First-principles data

Compound; Space group; System; Functional; Remark; Result
HfTi2Si2; P4/mbm; (101) surface, 7.5 Å film; HSE06; -; electronic density of states near the Fermi level (within about 0.2 eV) 0.562 states/eV per atom
monoclinic Hf2ZrVS8; P2/m, monoclinic; substitutional N on the S site (N_S) (next to 2 Hf and 1 V), 1 out of 16; vdW-DF-cx; doubtful: it includes the strain energy of another functional's geometry; substitution energy E_sub 0.62 eV
RbKC2; Pnma; (010) surface, 8.6 Å film; SCAN+rVV10; doubtful: it includes the strain energy of another functional's geometry; E_surf 0.34 J m⁻²
tetragonal ScNb2Rh9; P4/mmm, tetragonal; neutral Nb antisite on the Sc site (NbSc), 48 atoms per supercell, pure elements as reference; PET-OMat-S (machine-learned potential); -; ΔE_f 0.35 eV
rhombohedral Ge6SnTe8; R-3, rhombohedral; 2D sheet, layer number N = 1; HSE06; -; theoretical E_g 0.45 eV
Ba2SrTi3O9; Cm; Y substituting for Ba, 1 in 4; PET-MAD-S 1.6 (machine-learned potential); -; substitution energy E_sub -0.50 eV
tetragonal Al2NP; P-4m2, tetragonal; neutral interstitial Cu atom (Cu_i), 32 atoms per supercell, pure elements as reference; rMS-RPBEl; doubtful: it includes the strain energy of another functional's geometry; ΔE_f 1.51 eV
monoclinic TaW2MoSi8; C2/m, monoclinic; neutral Ta antisite on the W site (TaW), 36 atoms per supercell, pure elements as reference; PET-MAD-S 1.6 (machine-learned potential); -; ΔE_f -0.15 eV